First-principles data

According to rVV10, CClF3 [Cmc21, orthorhombic] has a lowest optical phonon frequency at Γ (imaginary shown as negative) of 31.26 cm-1.
At the GGA-PBEsol level, TiRh3 [P63/mmc, hexagonal] shows a computed E_gap of 0.00 eV. Experiment gives TiRh3 (Pm-3m) a band gap of 0 eV (a metal, no gap).
At the DFT-LDA level, CuSnBi [F-43m, cubic] shows a cell volume per atom of 23.2 Å³/atom.
According to GGA-PBEsol, FePdNi4 [F-43m] (remark: without LO-TO splitting) has a top zone-centre optical mode of 444 cm-1.
At the rVV10 level, InGaBi2S2 [Cm, monoclinic] shows a cell volume per atom of 29.3 Å³/atom.
At the HSE06 hybrid DFT level, RbSbF6 [Fm-3m, cubic] shows a ρ of 2.553 g cm⁻³, an average nearest-neighbour interatomic distance of 2.011 Å and an a-axis lattice constant of 9.420 Å.
At the HSE06 hybrid DFT level, CaMgAg [I4mm] shows a computed E_gap of 0.00 eV.
According to RPA@r2SCAN, perovskite SrGeO3 has a ΔH_f of -2.49 eV/atom.
At the HSE06+D3(BJ) level, Bi2Sb2SSeTe4 [Cm, monoclinic] (uniaxial strain ∥ [001]: +2%, transverse dimensions constant) shows a computed E_gap of 0.76 eV.
According to DFT-LDA, NbPt [P4/mmm] has a N(E) within ~0.2 eV of E_F of 0.579 states/eV per atom, an average electron speed at the Fermi level of 6.323 10⁵ m/s, an arithmetic mean of the Voigt and Reuss shear moduli of 130.7 GPa, a Young's modulus (Voigt–Reuss–Hill average) of 337.8 GPa, a stiffness matrix element C11 of 491.4 GPa and a stiffness matrix element C12 of 105.9 GPa.
According to GGA-PBEsol, Rh3PtGa2 [P-3m1, trigonal] has a lowest optical phonon frequency at Γ (imaginary shown as negative) of 105.0 cm-1.
At the PET-OMat-S (machine-learned potential) level, Pd2Cd3 [P-3m1] (remark: without LO-TO splitting) shows a top zone-centre optical mode of 168 cm-1.